Computed values

* low-density amorphous InGaZnO$_{4}$ (4.75 g/cm³), In atom (with a share of the trapped electrons; neighbours O at 2.15, 2.18 and 2.19 Å; nearest metal Ga at 2.77 Å; 1.6 Å from the defect) at an O vacancy (charge 0; the missing O was bonded to 1 In and 1 Ga; nearest metals In at 1.6 Å, Ga at 1.6 Å, In at 3.2 Å, Zn at 3.6 Å and Ga at 3.8 Å): DFT-r2SCAN (remark: not checked against measurements; a learned potential made the glass; with the core hole its sign may differ) ΔE$_{B}$(In 1s, initial state) with respect to the pristine-film In average 0.66 eV, In 1s binding energy shift in the initial-state approximation, relative to the same atom without the defect 0.50 eV